Zr2CrN3 (space group Immm), (001) surface, 9.3 Å film
functional: DFT (PBEsol)
net spin moment: 0.49 μB per atom

VNbO₄ (space group Cmm2)
functional: r2SCAN+SOC
net spin moment: 0.32 μB per atom

Mg3Y3Zn2Al, (10-10) film, about 13 Å thick (on the ordered crystal's own axes), with Dy for the outermost Y
functional: DFT (PBEsol)
net spin moment: 0.52 μB per atom

(110)-oriented Co₅Pt₄Ni₄ surface (space group I4/m), thickness t = 13.0 Å
functional: DFT (PBEsol)
net spin moment: 1.04 μB per atom

CoMnS₃ (space group P2₁/m)
functional: HSE06 hybrid DFT
net spin moment: 0.80 μB per atom

(10-10)-oriented TaWCo₄ surface (space group P-3m1), thickness t = 4.0 Å
functional: PBEsol+SOC
net spin moment: 0.36 μB per atom

(100)-oriented FeCo₈ surface (space group I4/mmm), thickness t = 3.7 Å
functional: DFT (PBEsol)
net spin moment: 1.85 μB per atom

caesium hexachloroosmate(IV) (Cs₂OsCl₆) (space group Fm-3m)
functional: PBEsol+SOC
net spin moment: 0.16 μB per atom

PtV₂Te₆ (space group C2/m), two-dimensional structure, 1L nanosheet
functional: r2SCAN+D3(BJ)-ATM
net spin moment: 0.33 μB per atom

La₃FeC₃ (space group Cmcm)
functional: HSE12s
net spin moment: 0.29 μB per atom

TiFe₂Al (space group Fm-3m)
functional: TM
net spin moment: 0.23 μB per atom
experimental value: TiFe2Al (phase not stated): saturation moment per atom = 0.0275 μB (4.2 K)

Sr₂CuGe₂O₇ (space group P-42₁m)
functional: DFT (PBEsol)
net spin moment: 0.08 μB per atom

(100)-oriented BaMnP surface (space group P4/nmm), thickness t = 3.8 Å
functional: DFT (PBEsol)
net spin moment: 0.80 μB per atom

Cr₂Rh₅, (001)-oriented slab, approximately 10 Å in thickness, {11-23}-oriented in the parent hexagonal frame, iridium in place of the outermost rhodium
functional: DFT (PBEsol)
net spin moment: 0.16 μB per atom

Co₅Pt₆Cu, (010)-oriented slab, film thickness ca. 11 Å, Miller indices {110} in the underlying tetragonal lattice, Fe substitution at the outermost Co positions
functional: HSE06 hybrid DFT
remark: doubtful: the cells may be in different spin or electronic states, so their differences needn't come from the stated change
net spin moment: 1.35 μB per atom

(100)-oriented CaMnNiP₂ surface (space group I-4m2), thickness t = 3.8 Å
functional: PBEsol+SOC
net spin moment: 0.60 μB per atom

(11-20)-oriented Co₅NiCu surface (space group R3m), thickness t = 3.7 Å
functional: DFT (PBEsol)
net spin moment: 1.39 μB per atom

Mn₄Rh₈Al₃Si (space group Pm-3m)
functional: DFT (PBEsol)
net spin moment: 1.07 μB per atom

Rh4Ni5, (100) film, about 8 Å thick ({110} on the underlying cubic axes), with Pt for the outermost Ni
functional: HSE06 hybrid DFT
net spin moment: 1.07 μB per atom

VO2 (space group P-1), (010) surface, 15.0 Å film
functional: DFT (PBEsol)
net spin moment: 0.33 μB per atom

(10-11)-oriented Ni₃Cu₂ surface (space group R-3m), thickness t = 6.4 Å
functional: optB88-vdW
net spin moment: 0.35 μB per atom

(110)-oriented MnFe₃Co surface (space group Imm2), thickness t = 4.0 Å
functional: HSE06 hybrid DFT
net spin moment: 2.96 μB per atom

Fe3Pd4Ni2 (space group C2/m)
functional: r2SCAN meta-GGA
net spin moment: 1.37 μB per atom

(100)-oriented NdIr₂Ge₂ surface (space group P4/nmm), thickness t = 4.2 Å
functional: DFT (PBEsol)
net spin moment: 0.67 μB per atom